DFT results

crystal, space group, method, MCA constant [MJ/m³], MCA energy [meV per magnetic atom]
rhombohedral Co3MnScZr, R3m, r²SCAN + spin-orbit coupling, 0.081, 0.011
tetragonal CoPtTi2, P4/mmm, r²SCAN + spin-orbit coupling, -0.51, -0.18